Computed values

- fcc nickel, (111) surface, 10.0 Å slab: GGA-PBE total magnetic moment per atom 0.66 Bohr magnetons per atom
- GST-124 (space group R3m), atomically thin sheet, layer number N = 1: HSE calculated band gap 0.60 eV
- ScInN2, (11-20) film, about 7 Å thick, with Y for the outermost Sc: GGA-PBEsol ionisation energy 4.21 eV
- Hf3TaNb2N6 (space group P3m1), neutral niobium vacancy (VNb) (site 2 of 2), relative to the pure elements, supercell of 48 atoms: r²SCAN (remark: doubtful: it includes the strain energy of another functional's geometry) defect formation enthalpy ΔH_f 1.80 eV